Computed values

Crystal & Case & Functional & Shortest bond from adsorbate Al to surface Rh [Å] & Shortest bond from adsorbate Al to surface Al [Å] & Al-N bond length within the adsorbate [Å] & Longest C-N bond length within the adsorbate [Å] & Al-C bond length within the adsorbate [Å] & C-C bond length within the adsorbate [Å] \\
\hline
Al(Me-amd) adsorbed on Al/Rh-terminated RhAl(110) & Me-amd: N,N'-dimethylacetamidinate & rev-vdW-DF2 & 2.48 & 2.93 & 1.93 & 1.45 & 2.36 & 1.50 \\